DFT results

According to PBEsol+DMFT, SnTiTe6 (space group No. 6) has a largest local d moment surviving at long times in the paramagnet of 0.060 μB, a maximum short-time (τ = 0) d-shell moment of 1.588 μB and a quasiparticle mass enhancement factor m*/m_b of 1.027.

According to PET-OMAD-S (machine-learned potential), InZn2HfLi2 (space group No. 139) has a Voigt–Reuss–Hill shear modulus of 32.97 GPa, a VRH Young's modulus of 82.23 GPa, a maximum zone-centre phonon frequency ω_max of the modelled cell of 417.9 cm^-1, an energy relative to the composition-weighted average of Li2HfZn3 and Li2HfIn3 in their P4/mmm forms of 5.704 meV/atom, a ν_H of 0.247 and a longitudinal sound speed in the polycrystalline material of 3.635 km s⁻¹.

According to r2SCAN+D3(BJ), BiMgCaI (space group No. 166) (remark: without LO-TO splitting) has a highest phonon wavenumber at q = 0 (without LO–TO splitting) of 251 cm^-1.

At the HSEsol level, MgYNi4 (space group F-43m) shows an average volume per atom of 13.5 Å^3/atom.

According to LDA, InGa3Te3Se (space group P3m1) (+0.75% biaxial strain in the (0001) plane) has an E_strain of 0.884 meV/atom and a ⟨σ_∥⟩ (tension positive) of 0.672 GPa.

According to PET-OMat-S (machine-learned potential), NiTiP (space group No. 187) has a Voigt–Reuss–Hill shear modulus of 81.28 GPa, a VRH Young's modulus of 210.4 GPa, a stiffness matrix element C11 of 323.0 GPa, a stiffness matrix element C12 of 176.1 GPa, a stiffness matrix element C13 of 102.2 GPa and a stiffness matrix element C33 of 202.2 GPa.

According to PET-MAD-S 1.6 (machine-learned potential), Bi2AlIn (space group No. 160) has an average volume per atom of 35.2 Å^3/atom.

According to HSE06, Cd2K3Cl7 (space group No. 139) has a calculated smallest direct gap of 4.424 eV.

At the r²SCAN level, AlSc2C (space group No. 194) shows an average volume per atom of 17.6 Å^3/atom.

At the PET-OMat-S (machine-learned potential) level, C15 V2Ta (ε_[110] = -2%, uniaxial) shows a min. optical phonon freq. at Γ (imag. as negative) of 146.0 cm^-1.

At the HISS level, AlGaBSb3 (space group No. 8) (remark: doubtful) shows a calculated electronic band gap of 0.41 eV.

At the rev-vdW-DF2 level, Sn2Ge4SeTe5 (space group No. 156) shows an average volume per atom of 29.8 Å^3/atom.

At the PBEsol level, AgNi2Ge (space group No. 123) shows a stiffness matrix element C13 of 169.8 GPa, a stiffness matrix element C33 of 185.4 GPa, a stiffness matrix element C44 of 91.16 GPa, a ν_H of 0.397, a longitudinal sound speed in the polycrystalline material of 4.804 km s⁻¹ and an isotropic aggregate V_S of 1.986 km s⁻¹.

At the r²SCAN level, BaRhAl6 (space group P4/mmm) shows a calculated electronic band gap of 0.00 eV.

According to HSEsol, TiGe2 (space group No. 139) has an average DOS within approximately ±0.2 eV of the Fermi level of 0.695 states/eV per atom and an avg. Fermi velocity v_F of 5.374 10⁵ m/s.

At the r²SCAN level, MnPSe (space group Pmn21) shows an average volume per atom of 14.5 Å^3/atom.

According to PET-MAD-S 1.6 (machine-learned potential), Na2KSb (space group No. 225) ((001) biaxial strain, ε = +0.8%) has an average volume per atom of 28.7 Å^3/atom.

At the HLE16 level, SrSiAs2 (space group I-42d) shows an electron effective mass of 0.49 m_0.

According to SevenNet-l3i5 (machine-learned potential), Cd4HgS5 (space group I-4m2) has a min. optical phonon freq. at Γ (imag. as negative) of 28.71 cm^-1.

According to PET-OMat-S (machine-learned potential), SnAu4Y (space group No. 191) has a stiffness matrix element C44 of 10.33 GPa, a ν_H of 0.426, a longitudinal sound speed in the polycrystalline material of 2.849 km s⁻¹, an isotropic aggregate V_S of 1.024 km s⁻¹ and a Debye temperature (elastic) of 125.2 K.

According to LDA, Sc2S3 (space group No. 12) has a formation energy of -2.02 eV atom⁻¹. Experiment gives Sc2S3 (Fddd) a formation enthalpy of -1171.5 kJ/mol (298 K).

At the PET-MAD-S 1.6 (machine-learned potential) level, Mg4Cd2S3Se3 (space group No. 156) shows a stiffness matrix element C44 of 15.92 GPa, a ν_H of 0.346, a longitudinal sound speed in the polycrystalline material of 4.636 km s⁻¹, an isotropic aggregate V_S of 2.249 km s⁻¹ and a Debye temperature (elastic) of 256.4 K.

According to r²SCAN, AuAgRhSc (space group No. 47) has an average DOS within approximately ±0.2 eV of the Fermi level of 0.130 states/eV per atom, a direction-averaged Drude plasma frequency of 3.226 eV and a directionally averaged resistivity–mean free path product of 35.33 10⁻¹⁶ Ω m².

According to r²SCAN, Ga3AlPAs3 (space group R3m) (at 2 GPa) has a calculated electronic band gap of 1.60 eV.